First-principles data

Crystal; Space group; Theory; Remark; Result
Hf2ZrS; Cmcm; HSE06; -; formation energy -0.82 eV atom⁻¹
ZnHgMg2S4; P3m1; PBEsol; doubtful; "average high-frequency dielectric constant 5.722; n_avg (long-wavelength limit, mean over directions) 2.392"